formula & theory & result \\
\hline
film of lanthanum gallate (100) [Pnma] on lanthanum ferrite (100) [Pnma] & r2SCAN+rVV10 with HSE06 band edges & VBO (LaGaO$_{3}$ relative to LaFeO$_{3}$) -1.08 eV; CBO (LaGaO$_{3}$ relative to LaFeO$_{3}$) 0.767 eV \\
P63/mmc LaSeF(0001) on P63mc CdSe(10-10) & r2SCAN+rVV10 with HSE06 band edges & VBO (LaSeF relative to CdSe) -0.831 eV; CBO (LaSeF relative to CdSe) 0.159 eV \\
film of tin dioxide (100) [P4$_{2}$/mnm] on calcium orthostannate (101) [Pbam], coincidence cell 2 & r2SCAN+rVV10 with HSE06 band edges & VBO (SnO$_{2}$ relative to Ca$_{2}$SnO$_{4}$) -0.734 eV; CBO (SnO$_{2}$ relative to Ca$_{2}$SnO$_{4}$) -2.36 eV \\
film of lanthanum disilicate (001) [P2$_{1}$/c] on thallium iodide (111) [Cmcm] & r2SCAN+rVV10 with HSE06 band edges & VBO (La$_{2}$Si$_{2}$O$_{7}$ relative to TlI) -1.85 eV; CBO (La$_{2}$Si$_{2}$O$_{7}$ relative to TlI) 2.84 eV \\
film of Ca$_{2}$AsI(10$\bar{1}$4) [R$\bar{3}$m] on Ba$_{3}$P$_{4}$(100) [Fdd2] & r2SCAN+rVV10 with HSE06 band edges & VBO (Ca$_{2}$AsI relative to Ba$_{3}$P$_{4}$) -0.562 eV; CBO (Ca$_{2}$AsI relative to Ba$_{3}$P$_{4}$) 0.472 eV \\
film of sodium hydride (100) [Fm$\bar{3}$m] on cadmium telluride (110) [F$\bar{4}$3m] & r2SCAN+rVV10 with HSE06 band edges & VBO (NaH relative to CdTe) -1.32 eV; CBO (NaH relative to CdTe) 2.28 eV \\
film of strontium oxide (100) [Fm$\bar{3}$m] on cadmium cyanamide (01$\bar{1}$2) [R$\bar{3}$m] & r2SCAN+rVV10 with HSE06 band edges & VBO (SrO relative to CdCN$_{2}$) -0.298 eV; CBO (SrO relative to CdCN$_{2}$) 0.880 eV \\
film of barium carbonate (100) [Pnma] on titanium dioxide (101) [P4$_{2}$/mnm] & r2SCAN+rVV10 with HSE06 band edges & VBO (BaCO$_{3}$ relative to TiO$_{2}$) -0.980 eV; CBO (BaCO$_{3}$ relative to TiO$_{2}$) 1.91 eV \\
film of magnesium titanate (0001) [R$\bar{3}$] on bismuth telluride (0001) [R$\bar{3}$m] & r2SCAN+rVV10 with HSE06 band edges & VBO (MgTiO$_{3}$ relative to Bi$_{2}$Te$_{3}$) -1.32 eV; CBO (MgTiO$_{3}$ relative to Bi$_{2}$Te$_{3}$) 3.69 eV \\
film of zirconium oxysulfide (110) [P2$_{1}$3] on molybdenum diselenide (0001) [P6$_{3}$/mmc] & r2SCAN+rVV10 with HSE06 band edges & VBO (ZrOS relative to MoSe$_{2}$) -1.46 eV; CBO (ZrOS relative to MoSe$_{2}$) 0.618 eV \\
film of strontium oxide (100) [Fm$\bar{3}$m] on rubidium tetrafluoroaluminate (001) [P4/mbm] & r2SCAN+rVV10 with HSE06 band edges & VBO (SrO relative to RbAlF$_{4}$) 3.54 eV; CBO (SrO relative to RbAlF$_{4}$) -1.34 eV \\
R-3m KYS2(0001) on Cmcm Ta3N5(001) & r2SCAN+rVV10 with HSE06 band edges & VBO (KYS$_{2}$ relative to Ta$_{3}$N$_{5}$) -0.0771 eV; CBO (KYS$_{2}$ relative to Ta$_{3}$N$_{5}$) 0.939 eV \\
film of zinc aluminum selenide (100) [I$\bar{4}$] on copper indium diselenide (103) [I$\bar{4}$2d] & r2SCAN+rVV10 with HSE06 band edges & VBO (ZnAl$_{2}$Se$_{4}$ relative to CuInSe$_{2}$) -0.858 eV; CBO (ZnAl$_{2}$Se$_{4}$ relative to CuInSe$_{2}$) 1.63 eV \\
film of cesium lead chloride (100) [Pm$\bar{3}$m] on strontium titanate (100) [Pm$\bar{3}$m] & r2SCAN+rVV10 with HSE06 band edges & VBO (CsPbCl$_{3}$ relative to SrTiO$_{3}$) 2.51 eV; CBO (CsPbCl$_{3}$ relative to SrTiO$_{3}$) 0.722 eV \\
film of germanium selenide (001) [Pnma] on zinc telluride (110) [F$\bar{4}$3m] & r2SCAN+rVV10 with HSE06 band edges & VBO (GeSe relative to ZnTe) 0.410 eV; CBO (GeSe relative to ZnTe) -0.293 eV \\
film of thallium fluoride (100) [Pbcm] on aluminum phosphide (110) [F$\bar{4}$3m] & r2SCAN+rVV10 with HSE06 band edges & VBO (TlF relative to AlP) -0.0876 eV; CBO (TlF relative to AlP) 1.14 eV \\
film of Ba$_{3}$P$_{4}$(110) [Fdd2] on AlInAs$_{2}$(100) [P$\bar{4}$m2] [zincblende (110)] & r2SCAN+rVV10 with HSE06 band edges & VBO (Ba$_{3}$P$_{4}$ relative to AlInAs$_{2}$) 0.436 eV; CBO (Ba$_{3}$P$_{4}$ relative to AlInAs$_{2}$) 0.109 eV \\
film of SrN$_{2}$O$_{6}$(110) [Pa$\bar{3}$] on gallium arsenide (110) [F$\bar{4}$3m], coincidence cell 2 & r2SCAN+rVV10 with HSE06 band edges & VBO (SrN$_{2}$O$_{6}$ relative to GaAs) -4.43 eV; CBO (SrN$_{2}$O$_{6}$ relative to GaAs) 0.0496 eV \\
film of silicon nitride (0001) [P6$_{3}$/m] on lead selenide (111) [Fm$\bar{3}$m], coincidence cell 2 & r2SCAN+rVV10 with HSE06 band edges & VBO (Si$_{3}$N$_{4}$ relative to PbSe) -1.04 eV; CBO (Si$_{3}$N$_{4}$ relative to PbSe) 4.44 eV \\
film of molybdenum disulfide (0001) [R3m] on cadmium sulfide (0001)B [P6$_{3}$mc], coincidence cell 2 & r2SCAN+rVV10 with HSE06 band edges & VBO (MoS$_{2}$ relative to CdS) -0.0445 eV; CBO (MoS$_{2}$ relative to CdS) -0.825 eV \\
film of potassium aurate (001) [Pmmm] on molybdenum ditelluride (0001) [P6$_{3}$/mmc], coincidence cell 2 & r2SCAN+rVV10 with HSE06 band edges & VBO (KAuO$_{2}$ relative to MoTe$_{2}$) 0.0726 eV; CBO (KAuO$_{2}$ relative to MoTe$_{2}$) 1.76 eV \\
film of SrSi$_{6}$N$_{8}$(100) [Imm2] on tin selenide (010) [Cmcm] & r2SCAN+rVV10 with HSE06 band edges & VBO (SrSi$_{6}$N$_{8}$ relative to SnSe) -2.67 eV; CBO (SrSi$_{6}$N$_{8}$ relative to SnSe) 1.29 eV \\
film of cesium lead bromide (100) [Pm$\bar{3}$m] on silicon(100) [Fd$\bar{3}$m], coincidence cell 2 & r2SCAN+rVV10 with HSE06 band edges & VBO (CsPbBr$_{3}$ relative to Si) 0.256 eV; CBO (CsPbBr$_{3}$ relative to Si) 0.162 eV \\
film of calcium metaborate (001) [Pbcn] on alumina(0001) [R$\bar{3}$c] & r2SCAN+rVV10 with HSE06 band edges & VBO (CaB$_{2}$O$_{4}$ relative to Al$_{2}$O$_{3}$) -0.181 eV; CBO (CaB$_{2}$O$_{4}$ relative to Al$_{2}$O$_{3}$) -1.16 eV \\